DFT results

transition-state theory on HSE06-D3(BJ)//r2SCAN+rVV10 with a ωB97M-V cluster correction run on SiO2(0001) (α-quartz, 9.7 geminal SiOH/nm²), etch step (*O)2SiF2 + ClF3(g) → (*O)SiF3 + *OClF2 (ClF3 breaking the Si-O back bond), 1.44 nm² supercell (remark: r2SCAN+rVV10 missed its lab check on barriers; a lower path may exist; this method's largest rise lies between other states) finished: log10 of the reaction rate per free site in s⁻¹ from the gas phase at 1 Torr and 25 °C = -18.0, log10 of the reaction rate per free site in s⁻¹ from the gas phase at 1 Torr and 250 °C = -10.2, log10 of the reaction rate per free site in s⁻¹ from the gas phase at 1 Torr and 600 °C = -5.8, log10 of the forward rate constant (s⁻¹) at 25 °C, starting from the adsorbed reactant = -13.8, log10 of the forward rate constant (s⁻¹) at 250 °C, starting from the adsorbed reactant = -3.1, log10 of the forward rate constant (s⁻¹) at 600 °C, starting from the adsorbed reactant = 2.6
r2SCAN ΔSCF on r2SCAN+rVV10 geometries run on hydroxylated monoclinic HfO2(001) surface (7.6 bridging OH/nm²), C atom (in C12H29N3Ta; bonded to 3 H and C; one of 7 alike) of the adsorbed product of the step O-H* + Ta(NtBu)(NEt2)3 → O-Ta(NtBu)(NEt2)2* + HNEt2, at a coverage of 0.95/nm² (remark: not checked against measurements; the product may have lower forms) finished: core-level C 1s binding-energy shift (relative to C bonded to 3 H and C in gaseous Ta(NtBu)(NEt2)3, C-C 1.53 Å) = -0.14 eV, initial-state part of the C 1s shift (relative to C bonded to 3 H and C in gaseous Ta(NtBu)(NEt2)3, C-C 1.53 Å) = 0.68 eV, final-state (screening) part of the C 1s shift (relative to C bonded to 3 H and C in gaseous Ta(NtBu)(NEt2)3, C-C 1.53 Å) = -0.82 eV